DFT results

| crystal | symmetry | system | theory | remark | result |
|---|---|---|---|---|---|
| aluminium nitride | P6_3mc, #186 | ordered alloy formed by replacing 1 out of every 6 Al atoms with B, wurtzite, charge-neutral Al5BN6 supercell, space group P31m, uniaxial tension along [0001], other stress components relaxed | r2SCAN meta-GGA | past the peak, where the crystal may have given way | length of the most stretched B–N bond at 9.1% tensile strain 2.016 Å |
| CsCl-type AuCd | - | - | RPBE | not checked against measurements; the lattice has imaginary phonons at 295 K in one or more functionals | Sharvin conductance per unit area through the (001) plane 0.793 ×10¹⁵ S/m²; Sharvin conductance per unit area through the (110) plane 0.773 ×10¹⁵ S/m²; Sharvin conductance per unit area through the (111) plane 0.803 ×10¹⁵ S/m²; direction-averaged specific Sharvin conductance 0.784 ×10¹⁵ S/m² |